Calculated properties

DFT (PBE) predicts that Sn2GeSiO8 (P1) (remark: doubtful: it includes the strain energy of another functional's geometry) has an energy difference ΔE with respect to the P2/m ordered configuration of -12.56 meV/atom. r2SCAN meta-GGA gives orthorhombic Pb2SnSe3 (Fmmm, #69) (remark: doubtful: it includes the strain energy of another functional's geometry) an energy difference ΔE with respect to the P2/m ordered configuration of 1.213 meV/atom. DFT (PBE) gives tetragonal ordered Sc0.5In0.5N (P4/mmm, #123) (remark: doubtful: it includes the strain energy of another functional's geometry) an energy difference ΔE with respect to the P2/m ordered configuration of 26.13 meV/atom. DFT (PBEsol) gives orthorhombic ordered Sc0.5Al0.25In0.25N (Imma, #74) (Imma chemical order, 46% hetero-pairs) an energy difference ΔE with respect to the P2/m ordered configuration of 3.668 meV/atom. DFT (PBE) predicts that monoclinic ordered W0.75Mo0.25 (C2/m, #12) (R-3m atomic arrangement) (remark: doubtful: it includes the strain energy of another functional's geometry) has an energy difference ΔE with respect to the P2/m ordered configuration of -0.209 meV/atom. r2SCAN meta-GGA gives monoclinic TaNbO5 (P21/m, #11) an energy difference ΔE with respect to the P2/m ordered configuration of 0.447 meV/atom. DFT (PBEsol) predicts that monoclinic ordered Sn0.25Si0.75O2 (C2/m, #12) (C2/m atomic arrangement) has an energy difference ΔE with respect to the P2/m ordered configuration of -8.746 meV/atom. PBE+D4 gives monoclinic NaLi2F3 (P21/m, #11) (remark: doubtful: it includes the strain energy of another functional's geometry) an energy difference ΔE with respect to the P2/m ordered configuration of -19.63 meV/atom. HSE03 gives PbSnSSe (R3m) (remark: doubtful: it includes the strain energy of another functional's geometry) an energy difference ΔE with respect to the P2/m ordered configuration of -10.42 meV/atom. TPSS gives orthorhombic Hf2TiNbN4 (Cmmm, #65) (remark: doubtful: it includes the strain energy of another functional's geometry) an energy difference ΔE with respect to the P2/m ordered configuration of 4.608 meV/atom. r2SCAN meta-GGA predicts that tetragonal EuSrO2 (P4/mmm, #123) (remark: doubtful: it includes the strain energy of another functional's geometry) has an energy difference ΔE with respect to the P2/m ordered configuration of 2.145 meV/atom. TPSS predicts that Y2GaAlN4 (Cmmm) (remark: doubtful: it includes the strain energy of another functional's geometry) has an energy difference ΔE with respect to the P2/m ordered configuration of 109.1 meV/atom. r2SCAN+rVV10 gives monoclinic MgZn2O3 (P21/m, #11) (remark: doubtful: it includes the strain energy of another functional's geometry) an energy difference ΔE with respect to the P2/m ordered configuration of 0.457 meV/atom. SevenNet-l3i5 (machine-learned potential) gives monoclinic ordered PtS0.5Se1.5 (Pm, #6) (Pm chemical order, 33% hetero-pairs) (remark: doubtful: it includes the strain energy of another functional's geometry) an energy difference ΔE with respect to the P2/m ordered configuration of 0.956 meV/atom. TPSS predicts that Hf2VN3 (P21/m) (remark: doubtful: it includes the strain energy of another functional's geometry) has an energy difference ΔE with respect to the P2/m ordered configuration of 8.455 meV/atom.